Calculated properties

Formula & Symmetry & Case & Theory & Shortest F-Al interatomic distance [Å] & Shortest F-Ta interatomic distance [Å] & Shortest distance from F to the ideal lattice position of a remaining Al atom [Å] & Distance from F to the nearest Ta vacancy [Å] \\
\hline
AlCTa$_2$ & P6$_3$/mmc & V_Ta–F complex, F coordination: 3 Al + 1 Ta & r2SCAN & 2.01 & 2.30 & 1.78 & 2.2 \\